Relaxed structures from a DFT study of an ordered monolayer of the alkyne C14H26 (R-C≡CH → RCC* + ½ H2, R = dodecyl) on bare Pt(111)

They can include metastable forms, forms that only their symmetry keeps from distorting, and reference structures, such as a clean host or a free molecule. Many lattices were held, and may come from another functional. Learned potentials proposed many of the starting structures, and made any amorphous part.

A slab (14 C, 25 H and 12 Pt atoms), relaxed in rev-vdW-DF2 with the first 6 atoms held:
51
Lattice="-4.1634 2.4037 0 0 -4.8075 0 0 0 42" pbc="T T F"
Pt 0 -3.205 1
Pt -1.388 -0.801 1
Pt -2.776 1.603 1
Pt -2.776 -1.603 3.266
Pt 0 -1.603 3.266
Pt -1.388 0.801 3.266
Pt -0.002 -4.779 5.569
Pt -1.403 -2.4 5.569
Pt -2.766 0.004 5.57
Pt -2.713 -3.156 7.931
Pt -4.155 -0.845 7.927
Pt -1.466 -0.733 7.872
C -4.076 0.763 9.142
C -0.879 -1.023 9.818
H -2.317 -0.051 11.019
C -1.353 -0.576 11.134
H -0.155 -3.591 11.183
C -0.337 -4.464 11.835
H -1.539 -1.467 11.768
H -3.535 -2.594 11.916
H -1.8 -3.525 13.124
C -0.817 -4.026 13.218
H -3.834 0.209 13.308
H -0.995 -0.11 13.849
C -4.007 -0.688 13.932
H -3.023 -1.188 14.02
H -1.302 -2.162 15.233
C -0.32 -2.666 15.321
H -3.333 1.566 15.439
H -0.502 -3.566 15.939
C -3.509 0.659 16.049
H -2.526 0.157 16.131
H -0.807 -0.832 17.361
C -3.988 1.066 17.442
H -2.837 -1.917 17.583
H -0.006 -2.247 18.047
C -3.016 -2.829 18.184
H -2.033 -3.332 18.268
H -0.322 -4.329 19.49
C -3.505 -2.433 19.577
H -2.346 -0.614 19.746
H -3.694 1.461 20.172
C -2.538 -1.53 20.337
H -1.559 -2.039 20.427
H -4.006 -0.616 21.631
C -3.038 -1.142 21.729
H -1.837 0.663 21.961
H -3.251 -2.059 22.306
C -2.057 -0.269 22.505
H -1.1 -0.793 22.662
H -2.452 0.005 23.496

A slab (14 C, 25 H and 12 Pt atoms), relaxed in rev-vdW-DF2 with the first 6 atoms held:
51
Lattice="-4.1634 2.4037 0 0 -4.8075 0 0 0 42" pbc="T T F"
Pt 0 -3.205 1
Pt -1.388 -0.801 1
Pt -2.776 1.603 1
Pt -2.776 -1.603 3.266
Pt 0 -1.603 3.266
Pt -1.388 0.801 3.266
Pt -1.374 -2.444 5.557
Pt -2.734 -0.024 5.583
Pt -4.116 2.338 5.586
Pt -0.049 -3.24 7.78
Pt -1.225 -0.832 7.875
Pt -2.704 1.405 8.581
C -2.851 -1.462 9.085
C -2.253 -0.336 9.688
H -0.889 -3.145 10.992
C -1.92 -0.235 11.143
H -1.676 -1.25 11.512
C -0.884 -4.037 11.645
H -4.036 -2.073 11.56
H -2.892 0.02 11.607
C -1.21 -3.654 13.093
H -2.21 -3.176 13.105
H -0.084 -1.808 13.184
H -1.319 0.232 13.698
C -0.222 -2.725 13.789
H -3.391 -0.804 13.843
H -1.668 -1.841 15.131
C -0.676 -2.33 15.194
H -3.706 1.911 15.308
H -0.831 -3.243 15.8
C -3.871 1.003 15.919
H -2.882 0.511 15.999
H -1.181 -0.507 17.226
C -0.192 -0.998 17.311
H -3.221 -1.565 17.455
H -0.364 -1.908 17.917
C -3.399 -2.477 18.058
H -2.413 -2.971 18.153
H -0.727 -3.986 19.345
C -3.908 -2.084 19.444
H -2.764 -0.257 19.634
H -4.098 1.807 20.034
C -2.958 -1.177 20.219
H -1.976 -1.679 20.322
H -0.288 -2.681 21.494
C -3.482 -0.798 21.605
H -2.298 1.014 21.854
H -3.698 -1.719 22.175
C -2.519 0.081 22.397
H -1.561 -0.436 22.568
H -2.931 0.354 23.381

A slab (14 C, 25 H and 12 Pt atoms), relaxed in rev-vdW-DF2 with the first 6 atoms held:
51
Lattice="-4.1634 2.4037 0 0 -4.8075 0 0 0 42" pbc="T T F"
Pt 0 -3.205 1
Pt -1.388 -0.801 1
Pt -2.776 1.603 1
Pt -2.776 -1.603 3.266
Pt 0 -1.603 3.266
Pt -1.388 0.801 3.266
Pt -4.157 -2.399 5.568
Pt -1.397 -2.42 5.571
Pt -2.753 -0.015 5.567
Pt -2.715 -3.186 7.94
Pt -4.152 -0.904 7.856
Pt -1.427 -0.781 7.93
C -4.153 0.875 9.166
C -0.028 -2.674 9.828
H -0.809 -4.301 10.864
C -0.094 -3.476 11.054
H -3.275 -1.577 11.17
H -1.391 -2.149 12.169
H -3.341 1.403 12.248
C -0.471 -2.738 12.342
C -3.558 0.568 12.935
H -2.614 -0.005 13.029
H -0.734 -3.505 13.092
H -0.786 -0.782 14.21
C -3.982 1.092 14.31
H -2.792 -1.907 14.375
C -2.984 -2.796 15.005
H -0.025 -2.176 14.97
H -2.011 -3.315 15.101
H -0.27 -4.244 16.298
C -3.455 -2.352 16.39
H -2.294 -0.53 16.495
H -3.644 1.562 17.014
C -2.475 -1.432 17.111
H -1.494 -1.94 17.193
H -3.924 -0.505 18.426
C -2.943 -1.013 18.504
H -1.787 0.809 18.619
H -3.122 -1.917 19.116
C -1.956 -0.101 19.226
H -0.974 -0.609 19.285
C -2.398 0.302 20.633
H -3.379 0.813 20.583
H -1.242 -2.687 20.738
H -2.562 -0.606 21.243
C -1.393 -3.601 21.341
H -0.412 -4.11 21.368
C -1.811 -3.221 22.76
H -2.779 -2.691 22.763
H -1.069 -2.562 23.239
H -1.924 0.692 23.394

A slab (28 C, 50 H and 28 Pt atoms), relaxed in rev-vdW-DF2 with the first 14 atoms held:
106
Lattice="-9.7146 -2.4037 0 0 -4.8075 0 0 0 42" pbc="T T F"
Pt -6.939 -5.609 1
Pt -4.163 -5.609 1
Pt -8.327 -3.205 1
Pt -5.551 -3.205 1
Pt -2.776 -3.205 1
Pt 0 -3.205 1
Pt -1.388 -0.801 1
Pt -8.327 -6.41 3.266
Pt -6.939 -4.006 3.266
Pt -4.163 -4.006 3.266
Pt -1.388 -4.006 3.266
Pt -5.551 -1.603 3.266
Pt -2.776 -1.603 3.266
Pt 0 -1.603 3.266
Pt -6.921 -2.4 5.544
Pt -0.008 -0.007 5.523
Pt -8.32 -4.848 5.583
Pt -5.557 -4.781 5.596
Pt -2.804 -4.818 5.575
Pt -4.152 -2.41 5.585
Pt -1.39 -2.394 5.562
Pt -8.324 -3.205 7.809
Pt -1.365 -0.921 7.85
Pt -9.644 -5.602 7.908
Pt -4.12 -5.586 7.941
Pt -5.58 -3.322 7.936
Pt -2.842 -3.175 7.925
Pt -7.009 -5.6 7.97
C -1.39 -3.931 9.093
C -5.535 -1.525 9.162
C -1.378 -5.062 9.791
C -5.632 -2.627 9.897
H -0.031 -2.514 10.683
H -2.298 -1.571 11.122
C -1.417 -0.898 11.101
H -4.376 -4.813 11.155
H -6.669 -3.913 11.196
C -5.822 -3.201 11.239
H -8.987 -3.489 11.383
C -0.169 -1.729 11.446
H -3.707 -3.287 11.749
C -4.593 -3.947 11.807
H -1.572 -4.931 11.874
H -6.11 -2.384 11.931
H -8.808 -6.497 12.49
C -0.307 -2.336 12.836
H -1.262 -2.898 12.893
H -7.916 -5.118 13.137
C -8.874 -5.668 13.219
H -3.53 -1.318 13.201
H -5.756 -4.991 13.309
C -4.824 -4.395 13.256
H -0.394 -1.532 13.591
H -2.73 -4.648 13.749
C -3.673 -5.225 13.83
H -4.996 -3.506 13.896
H -7.861 -3.218 14.359
C -9.025 -6.219 14.634
H -0.283 -4.339 14.721
H -6.93 -1.836 14.944
H -2.648 -2.639 15.123
C -7.903 -2.355 15.052
C -3.858 -5.66 15.286
H -9.079 -5.376 15.349
H -4.817 -1.395 15.392
H -1.754 -1.212 15.654
C -2.717 -1.747 15.778
H -3.941 -4.767 15.935
H -6.892 -4.668 16.258
C -8.053 -2.853 16.487
H -9.028 -3.368 16.596
H -5.957 -3.274 16.807
C -6.931 -3.788 16.93
H -1.678 -4.007 17.019
H -8.098 -6.791 17.172
C -2.853 -2.2 17.232
H -3.82 -2.722 17.367
H -0.748 -2.601 17.543
C -1.717 -3.121 17.682
H -2.895 -1.314 17.894
H -5.912 -6.067 18.178
C -7.079 -4.254 18.377
H -8.052 -4.77 18.496
H -4.982 -4.664 18.706
C -5.954 -5.178 18.838
H -0.659 -0.578 18.923
H -7.127 -3.371 19.042
C -1.837 -3.579 19.136
H -2.803 -4.101 19.277
H -9.445 -6.381 19.445
C -0.699 -4.498 19.584
H -1.876 -2.694 19.799
H -4.891 -2.635 20.102
C -6.095 -5.631 20.291
H -7.064 -6.151 20.415
C -4.956 -1.737 20.74
H -3.986 -1.216 20.671
H -9.311 -4.345 20.843
H -6.144 -4.743 20.948
C -0.823 -4.953 21.04
H -1.784 -0.675 21.173
H -8.422 -2.923 21.427
C -9.387 -3.452 21.485
H -0.875 -4.064 21.695
H -5.083 -2.071 21.781
H -9.517 -3.794 22.524

A slab (28 C, 50 H and 28 Pt atoms), relaxed in rev-vdW-DF2 with the first 14 atoms held:
106
Lattice="-9.7146 -2.4037 0 0 -4.8075 0 0 0 42" pbc="T T F"
Pt -6.939 -5.609 1
Pt -4.163 -5.609 1
Pt -8.327 -3.205 1
Pt -5.551 -3.205 1
Pt -2.776 -3.205 1
Pt 0 -3.205 1
Pt -1.388 -0.801 1
Pt -8.327 -6.41 3.266
Pt -6.939 -4.006 3.266
Pt -4.163 -4.006 3.266
Pt -1.388 -4.006 3.266
Pt -5.551 -1.603 3.266
Pt -2.776 -1.603 3.266
Pt 0 -1.603 3.266
Pt -8.28 -4.82 5.5
Pt -1.392 -2.412 5.507
Pt -5.504 -4.784 5.604
Pt -2.758 -4.771 5.602
Pt -9.696 -2.465 5.557
Pt -6.892 -2.383 5.569
Pt -4.157 -2.39 5.641
Pt -9.635 -5.669 7.745
Pt -6.956 -5.68 7.888
Pt -4.238 -5.46 7.928
Pt -8.311 -3.235 7.865
Pt -1.228 -0.836 7.89
Pt -2.623 -3.27 7.965
Pt -5.382 -3.063 8.047
C -6.991 -4.121 9.118
C -2.932 -1.421 9.089
C -1.851 -2.038 9.579
C -6.157 -3.462 9.917
H -0.19 -2.868 10.603
H -0.034 -0.367 10.658
C -1.073 -2.245 10.824
H -4.153 -1.946 11.224
C -6.021 -3.019 11.312
H -6.617 -2.084 11.411
C -0.627 -0.904 11.423
H -1.698 -2.803 11.547
H -1.522 -5.089 11.616
H -3.983 -3.653 11.688
C -4.608 -2.75 11.832
H -6.522 -3.77 11.956
H -8.628 -4.083 12.474
H -8.523 -6.372 12.566
C -9.524 -3.476 12.699
H -2.865 -1.13 13.242
C -9.099 -6.953 13.313
C -4.649 -2.342 13.305
H -0.386 -1.649 13.445
H -5.36 -1.498 13.42
H -0.286 -3.944 13.53
H -2.593 -2.777 13.843
H -5.066 -3.173 13.91
C -3.3 -1.923 13.882
H -7.38 -2.913 14.377
H -7.235 -5.215 14.479
C -8.276 -2.301 14.589
C -7.843 -5.784 15.21
H -1.659 -4.937 15.179
H -4.143 -5.39 15.35
H -8.861 -2.875 15.332
C -3.398 -1.403 15.317
H -8.738 -5.16 15.403
H -1.332 -1.716 15.896
C -2.071 -0.889 15.873
H -3.794 -2.201 15.976
H -6.172 -1.786 16.316
H -5.963 -4.09 16.425
C -7.056 -5.957 16.507
C -6.604 -4.645 17.14
H -0.488 -3.768 17.087
H -7.675 -6.513 17.235
H -2.956 -4.276 17.238
C -2.196 -5.082 17.266
H -7.485 -3.998 17.315
C -0.885 -4.512 17.806
H -0.126 -0.511 17.862
H -2.585 -1.035 17.972
H -4.979 -5.502 18.276
H -4.716 -3.002 18.408
C -5.85 -4.845 18.453
H -9.071 -4.906 19.009
C -5.378 -3.551 19.108
H -1.81 -3.066 19.115
H -6.499 -5.392 19.162
C -1.037 -3.857 19.177
H -6.247 -2.886 19.28
C -9.46 -5.657 19.726
H -8.684 -6.446 19.79
H -1.425 -4.602 19.899
H -3.779 -4.446 20.244
C -4.641 -3.781 20.427
H -3.493 -1.929 20.426
H -7.934 -3.645 20.957
H -0.695 -1.815 21.028
C -9.635 -5.005 21.098
H -5.304 -4.329 21.12
C -4.164 -2.495 21.093
H -5.013 -1.837 21.339
C -8.34 -4.406 21.645
H -7.568 -5.184 21.771
H -0.313 -3.353 21.808
H -3.614 -2.697 22.026
H -8.494 -3.927 22.624

A slab (28 C, 50 H and 28 Pt atoms), relaxed in rev-vdW-DF2 with the first 14 atoms held:
106
Lattice="-9.7146 -2.4037 0 0 -4.8075 0 0 0 42" pbc="T T F"
Pt -6.939 -5.609 1
Pt -4.163 -5.609 1
Pt -8.327 -3.205 1
Pt -5.551 -3.205 1
Pt -2.776 -3.205 1
Pt 0 -3.205 1
Pt -1.388 -0.801 1
Pt -8.327 -6.41 3.266
Pt -6.939 -4.006 3.266
Pt -4.163 -4.006 3.266
Pt -1.388 -4.006 3.266
Pt -5.551 -1.603 3.266
Pt -2.776 -1.603 3.266
Pt 0 -1.603 3.266
Pt -4.162 -2.402 5.519
Pt -1.353 -2.414 5.508
Pt -9.685 -7.189 5.562
Pt -2.764 -4.869 5.589
Pt -8.278 -4.791 5.59
Pt -5.519 -4.771 5.609
Pt -6.924 -2.386 5.594
Pt -2.708 -3.256 7.768
Pt -7.016 -5.479 7.919
Pt -5.41 -3.278 7.937
Pt -0.024 -3.266 7.883
Pt -8.168 -3.076 7.918
Pt -1.381 -0.819 7.9
Pt -4.006 -5.645 7.993
C -0.025 -1.693 9.113
C -5.749 -1.443 9.119
C -4.702 -2.101 9.622
C -8.798 -3.475 9.821
H -3.064 -2.986 10.615
C -4.033 -2.526 10.878
H -0.029 -3.697 11.079
C -8.453 -3.024 11.173
H -7.508 -2.453 11.158
H -4.654 -3.325 11.324
H -3.286 -5.371 11.402
C -9.596 -6.97 11.747
H -0.82 -0.341 11.701
H -5.742 -5.178 11.823
H -8.296 -3.913 11.821
C -3.821 -1.394 11.898
C -5.102 -5.695 12.567
H -3.144 -1.781 12.682
H -5.692 -1.755 12.924
H -0.833 -2.325 13.044
C -9.335 -6.51 13.176
H -8.373 -5.962 13.225
H -4.213 -3.903 13.415
H -1.708 -3.753 13.61
C -0.743 -3.214 13.699
C -4.811 -4.771 13.755
H -6.718 -3.735 13.77
H -9.221 -2.583 13.839
H -4.166 -5.31 14.476
C -6.059 -4.269 14.483
H -6.644 -5.137 14.846
H -1.737 -0.965 14.998
C -0.547 -2.765 15.144
H -9.291 -4.642 15.238
H -5.169 -2.47 15.296
H -2.637 -2.384 15.551
C -1.666 -1.858 15.65
C -5.736 -3.349 15.663
H -7.658 -2.351 15.728
H -0.473 -3.657 15.798
H -5.056 -3.875 16.362
C -6.972 -2.872 16.426
H -7.532 -3.751 16.8
H -2.664 -4.422 16.952
C -1.474 -1.415 17.098
H -6.096 -5.868 17.23
H -0.501 -0.896 17.196
H -3.561 -1.029 17.523
C -2.588 -5.311 17.609
C -6.649 -1.946 17.601
H -8.579 -5.775 17.669
H -1.406 -2.31 17.748
H -5.96 -2.463 18.297
C -7.891 -6.294 18.366
H -8.443 -2.375 18.729
H -3.58 -3.061 18.912
C -2.381 -4.857 19.054
H -1.411 -4.33 19.135
H -7.031 -4.484 19.189
C -7.583 -5.375 19.548
H -4.467 -4.479 19.485
H -9.51 -4.4 19.608
C -3.497 -3.95 19.569
H -2.298 -0.938 19.71
H -6.897 -5.893 20.247
C -8.832 -4.925 20.307
H -9.386 -5.818 20.654
H -4.547 -1.709 20.888
C -3.296 -3.491 21.014
H -2.336 -2.946 21.092
H -7.982 -3.115 21.179
C -8.52 -4.022 21.499
H -5.397 -3.154 21.484
C -4.438 -2.61 21.516
H -3.195 -4.379 21.666
H -9.437 -3.702 22.019
H -7.884 -4.543 22.234
H -4.276 -2.279 22.553

A slab (14 C, 25 H and 16 Pt atoms), relaxed in rev-vdW-DF2 with the first 8 atoms held:
55
Lattice="-5.5512 0 0 0 -4.8075 0 0 0 42" pbc="T T F"
Pt -2.776 -3.205 1
Pt 0 -3.205 1
Pt -4.163 -0.801 1
Pt -1.388 -0.801 1
Pt -4.163 -4.006 3.266
Pt -1.388 -4.006 3.266
Pt -2.776 -1.603 3.266
Pt 0 -1.603 3.266
Pt -5.546 -0.023 5.543
Pt -2.781 -0.025 5.543
Pt -1.388 -2.47 5.607
Pt -4.165 -2.408 5.582
Pt -1.386 -0.819 7.822
Pt -4.16 -0.945 7.879
Pt -2.718 -3.22 7.965
Pt -0.068 -3.213 7.975
C -4.175 -3.976 9.162
C -4.165 -0.312 9.84
H -2.249 -2.033 10.653
H -4.753 -1.918 11.052
C -4.109 -1.021 11.12
C -2.678 -1.469 11.502
H -2.042 -0.574 11.643
H -4.52 -0.369 11.917
H -0.826 -3.351 12.37
H -3.336 -3.218 12.58
C -2.695 -2.333 12.761
C -1.308 -2.8 13.204
H -0.666 -1.919 13.401
H -3.174 -1.778 13.593
H -5.004 -4.676 14.136
H -1.977 -4.579 14.241
C -1.355 -3.686 14.449
C -5.53 -4.132 14.946
H -4.909 -3.24 15.161
H -1.875 -3.142 15.263
H -3.692 -1.197 15.882
H -0.663 -1.104 15.973
C -0.043 -0.212 16.189
C -4.221 -0.656 16.692
H -3.602 -4.57 16.909
H -0.572 -4.476 16.997
H -2.392 -2.545 17.607
H -4.911 -2.432 17.719
C -4.283 -1.545 17.934
C -2.908 -2 18.423
H -2.281 -1.113 18.633
H -4.801 -1.002 18.749
H -1.039 -3.877 19.35
H -3.58 -3.779 19.454
C -2.959 -2.888 19.667
C -1.573 -3.323 20.141
H -0.953 -2.45 20.404
H -3.477 -2.345 20.479
H -1.63 -3.975 21.026

A slab (14 C, 25 H and 16 Pt atoms), relaxed in rev-vdW-DF2 with the first 8 atoms held:
55
Lattice="2.7756 4.8075 0 -2.7756 4.8075 0 0 0 42" pbc="T T F"
Pt 0 1.603 1
Pt -1.388 4.006 1
Pt 1.388 4.006 1
Pt 0 6.41 1
Pt 0 3.205 3.266
Pt -1.388 5.609 3.266
Pt 1.388 5.609 3.266
Pt 0 8.012 3.266
Pt 0.006 4.793 5.545
Pt 2.766 4.794 5.545
Pt 1.386 7.189 5.543
Pt -1.389 7.19 5.65
Pt -1.393 3.99 7.79
Pt 0.022 1.588 7.943
Pt 1.382 3.864 7.961
Pt -0.028 6.394 7.951
C 1.391 5.683 9.205
C 1.407 4.547 9.897
H -0.601 3.006 10.755
H -0.843 7.697 11.064
C 1.361 3.828 11.172
C -0.082 3.479 11.608
H -0.631 4.413 11.834
H 1.852 4.434 11.957
H 0.463 1.614 12.539
H 0.718 6.535 12.485
C -0.079 2.541 12.813
C 1.299 6.986 13.314
H 0.5 2.994 13.642
H 0.755 7.91 13.597
H 1.861 5.1 14.218
H -0.67 5.227 14.223
C 1.325 6.027 14.506
C -0.061 5.663 15.039
H -0.851 1.668 15.322
H -0.59 6.588 15.346
H 0.502 3.762 15.908
H -2.021 3.908 15.967
C -0.017 4.691 16.218
C -1.396 4.337 16.775
H 0.605 5.123 17.027
H -1.912 5.266 17.092
H -0.83 2.431 17.631
H -0.576 7.394 17.71
C -1.344 3.36 17.951
C 0.056 7.817 18.516
H -0.715 3.788 18.755
H -0.453 8.745 18.843
H 0.617 5.907 19.36
H -1.921 6.061 19.461
C 0.109 6.834 19.687
C -1.275 6.496 20.242
H 0.74 7.258 20.49
H 0.995 2.593 20.62
H -1.217 5.774 21.072

A slab (14 C, 25 H and 16 Pt atoms), relaxed in rev-vdW-DF2 with the first 8 atoms held:
55
Lattice="2.7756 4.8075 0 -2.7756 4.8075 0 0 0 42" pbc="T T F"
Pt 0 1.603 1
Pt -1.388 4.006 1
Pt 1.388 4.006 1
Pt 0 6.41 1
Pt 0 3.205 3.266
Pt -1.388 5.609 3.266
Pt 1.388 5.609 3.266
Pt 0 8.012 3.266
Pt 0 4.826 5.54
Pt 2.762 4.823 5.541
Pt 1.378 7.215 5.547
Pt 1.379 2.42 5.654
Pt -1.392 4.024 7.782
Pt 0.008 1.629 7.937
Pt 1.363 3.994 7.96
Pt -0.113 6.489 7.968
C 1.449 5.545 9.216
C 0.603 6.313 9.892
H 0.288 8.158 10.785
H 0.927 1.864 10.852
C 0.265 7.094 11.089
C -1.125 6.776 11.682
H 1.049 6.947 11.856
H -0.807 4.65 11.98
H 1.327 2.84 12.278
H 2.33 5.007 12.455
C -1.121 5.534 12.571
C -2.476 5.271 13.232
H -0.355 5.662 13.362
H -0.063 1.405 13.693
H 0.694 8.04 13.859
H 1.004 3.696 14.229
C 0.339 8.99 14.305
C 1.768 3.948 14.99
H -1.681 4.455 15.069
H 1.426 4.893 15.457
H -0.591 6.718 15.585
H -0.275 2.275 15.926
C -0.966 7.653 16.048
C 0.455 2.575 16.703
H -0.226 7.921 16.828
H 0.062 3.516 17.137
H -1.853 5.374 17.359
H 1.212 5.701 17.648
C 0.51 1.501 17.791
C 1.93 6.012 18.432
H -1.55 6.62 18.576
H 1.518 6.944 18.867
H -0.364 8.816 19.082
H -0.095 4.307 19.378
C 1.991 4.935 19.516
C 0.628 4.64 20.141
H -0.074 0.444 20.302
H 0.208 5.541 20.619
H 0.692 3.853 20.909
